Computed values

| Formula | Case | Method | Mean distance from C to 3 Ge neighbours (for the defect's C, 64-site cell, one k-point) [Å] |
|---|---|---|---|
| Ge (germanium) | Sb substitutional adjacent to a C substitutional, C3v-symmetric defect of charge +1, computed at the measured unit-cell dimensions | HSE06 | 2.097 |